Simulation summary

crystal; symmetry; method; remark; highest phonon wavenumber at q = 0 (without LO–TO splitting) [cm-1]
rhombohedral GaIn6P4As3; R3m, rhombohedral; PET-OMAD-S (machine-learned potential); without LO-TO splitting; 325